DFT results

In<sub>2</sub>Al<sub>6</sub>AsSb<sub>7</sub> (space group P3m1, no. 156), neutral missing Sb atom (site 5 of 7), 48-atom host supercell, chemical potentials taken from the elemental phases
functional: r²SCAN
formation energy E<sub>f</sub>: 4.04 eV

Sc2CrF8 (space group C2/m), (110) surface, 10.2 Å film
functional: PBEsol+U
IP: 6.77 eV

La<sub>2</sub>CdZnAs<sub>2</sub>O<sub>2</sub> (space group P-4m2, no. 115), neutral As antisite on the Zn site, cell size N<sub>atoms</sub> = 32
functional: PBEsol
remark: doubtful: the moment doesn't fit the electron count, so bands are partly filled on this k-mesh
calculated max. energy gap near E<sub>F</sub>: 0.438 eV
calculated energy of the lowest unoccupied state relative to the highest occupied state: 0.000 eV

Ba<sub>2</sub>ZnO<sub>2</sub>Cl<sub>2</sub> (space group C2/m, no. 12), neutral missing Ba atom, 28-atom host supercell, chemical potentials taken from the elemental phases
functional: r2SCAN+rVV10
formation energy E<sub>f</sub>: 9.75 eV